Calculated properties

crystal & case & method & remark & result \\
\hline
ruthenium substituted for silicon at the (101) twin boundary in C54-structured TiSi$_{2}$ & one solute per 0.80 nm² of boundary, lattice parameters ordered a < b < c & DFT (PBEsol) & not checked against measurements & impurity segregation energy at the most favourable site with respect to a substitutional lattice site in bulk TiSi$_{2}$ (negative = exothermic) -0.89 eV \\
F-modified α-Al$_{2}$O$_{3}$(0001) (O → 2 F, 2.9 nm⁻², from the bare surface) & recoil ejection of F from the surface, T = 0 K, cell area A = 1.37 nm², E$_{recoil}$ = 10.07 eV, outward and ⊥ surface, F bound to 2 substrate Al atoms, height −0.32 Å relative to the topmost atom, single trajectory & r2SCAN molecular dynamics & the fragment may still share charge with the slab where its flight was stopped & upward displacement of the F atom at 5.44 fs 0.54 Å; upward displacement of the F atom at 11.45 fs 1.07 Å; upward displacement of the F atom at 17.13 fs 1.51 Å; upward displacement of the F atom at 24.88 fs 2.05 Å; upward displacement of the F atom at 33.71 fs 2.57 Å; upward displacement of the F atom at 41.86 fs 3.01 Å \\
an extra Ar atom in amorphous Ti35Al15N50 & in one cell, at the most stable site, with nearby atoms N 2.80, Al 2.87, N 3.03, N 3.04, Al 3.06, N 3.09, Al 3.11, Ti 3.14, N 3.15, N 3.17, Ti 3.32, Ti 3.43, Ti 3.74, Ti 4.02 Å away, without zero-point energy & RPBE on rescaled r2SCAN geometries & not checked against measurements; a site's energy may be too low, if the glass itself settled; a cell of the glass isn't fully settled; a most stable site has a host atom moved to another place, and a lower one may have been missed; a learned potential made the glass & solution energy of argon at the most stable site per atom, w.r.t. Ar gas 1.92 eV \\
F⁻-induced rupture of the Si–Si bond in the model silicon cluster SiH$_{2}$F-SiH$_{3}$ in water with NH$_{4}$⁺ present & 3 additional explicit water molecules, 1 M preassociated etchant, associative pathway & ωB97M-V/C-PCM//B3LYP-D4 & this method missed its lab check; the change with temperature is unreliable & log10 of the Eyring rate constant per bond (s⁻¹) at 80 °C and 1 M preassociated etchant 2.3 \\